Computed values

[r²SCAN+rVV10] ZrO2 + 6.25 at.% Ce (cation basis), orthorhombic Pbca, antipolar, clamped to the polar phase's (001) plane at +1% biaxial strain, in its own lowest orientation, one quasi-random Zr30Ce2O64 cell: ECN(Ce) = 6.8, average bond length of Ce = 2.272 Å, ECN(Zr) = 6.8, average bond length of Zr = 2.159 Å, ECN(O) = 3.4, average bond length of O = 2.162 Å
[r²SCAN+rVV10] tetragonal (P42/nmc) HfO2 with Ce on 6.25% of the cation sites, clamped to the polar phase's (001) plane at -3% biaxial strain, in its own lowest orientation, one quasi-random Hf30Ce2O64 cell: ECN(Ce) = 7.4, average bond length of Ce = 2.270 Å, ECN(Hf) = 6.5, average bond length of Hf = 2.123 Å, ECN(O) = 3.3, average bond length of O = 2.130 Å
[r²SCAN+rVV10] tetragonal polymorph of HfO2 (P42/nmc) with cerium replacing 9.38% of the host cations, stress-free, one quasi-random Hf29Ce3O64 cell: ECN(Ce) = 7.7, average bond length of Ce = 2.299 Å, ECN(Hf) = 6.6, average bond length of Hf = 2.143 Å, ECN(O) = 3.4, average bond length of O = 2.157 Å
[r²SCAN+rVV10] monoclinic (P21/c) ZrO2 with Ce on 9.38% of the cation sites, stress-free, one quasi-random Zr29Ce3O64 cell: ECN(Ce) = 6.7, average bond length of Ce = 2.254 Å, ECN(Zr) = 6.7, average bond length of Zr = 2.147 Å, ECN(O) = 3.4, average bond length of O = 2.155 Å
[r²SCAN+rVV10] Ce-doped monoclinic ZrO2 (P21/c, 12.5% of cation sites) with the dopants successively filling adjacent cation planes perpendicular to the a axis of the polar phase, stress-free, Zr28Ce4O64 cell: ECN(Ce) = 6.7, average bond length of Ce = 2.257 Å, ECN(Zr) = 6.7, average bond length of Zr = 2.148 Å, ECN(O) = 3.4, average bond length of O = 2.159 Å